With r²SCAN, we obtain for LiHBrI (space group Pm) an average nearest-neighbor distance at the 10-coordinate Li site of 3.431 Å.